DFT results

With HSE06 hybrid DFT, we obtain for Pb2MnSi2O7Br (P4bm) a net magnetization of 0.00 μB per atom.
Calculations on Co₂IrB (cobalt iridium boride) (Cmcm, No. 63) with r2SCAN meta-GGA yield a net magnetization of 0.86 μB per atom.
Calculations on PbTiO₄ (lead titanium oxide) (C2/c, No. 15) with r2SCAN+rVV10 yield a net magnetization of 0.00 μB per atom.
With r2SCAN+U, we obtain for NiScO₃ (nickel scandium oxide) (Cmcm, No. 63) a net magnetization of 0.00 μB per atom.
Calculations on ScZr₃O₃N₃ (R-3, No. 148) with r2SCAN meta-GGA yield a net magnetization of 0.00 μB per atom.
With DFT (PBEsol), we obtain for Mg4Ti3VN8 (R-3m) (remark: the magnetic order is undecided) a net magnetization of 0.00 μB per atom.
With r2SCAN meta-GGA, we obtain for Sc₁₀Ti₁₃N₂₇ (scandium titanium nitride) (C2/m, No. 12) a net magnetization of 0.00 μB per atom.
Calculations on double perovskite Ca₃OsO₆ with r2SCAN meta-GGA (remark: the magnetic order is undecided) yield a net magnetization of 0.20 μB per atom.
Calculations on Hg₂GeSe₄ (Fd-3m, No. 227) with r2SCAN+rVV10 yield a net magnetization of 0.00 μB per atom.
Calculations on BaLa₃As₃S (P2/m, No. 10) with r2SCAN meta-GGA yield a net magnetization of 0.00 μB per atom.
With r2SCAN meta-GGA, we obtain for BaHg₂(AsO₄)₂ (R-3, No. 148) a net magnetization of 0.00 μB per atom.
Calculations on GeP2 (Pbam) with r2SCAN meta-GGA yield a net magnetization of 0.00 μB per atom.
Calculations on LaVP₂ (lanthanum vanadium phosphide) (Cm, No. 8) with r2SCAN+rVV10 yield a net magnetization of 0.03 μB per atom.
With HSE06+D3, we obtain for FeInIrS₅ (iron indium iridium sulfide) (C2/m, No. 12) a net magnetization of 0.00 μB per atom.
Calculations on Ba₆Si (barium silicide) (P-1, No. 2) with r2SCAN meta-GGA yield a net magnetization of 0.06 μB per atom.
With r2SCAN+rVV10, we obtain for LiCuMgSnSe4 (I-4) a net magnetization of 0.00 μB per atom.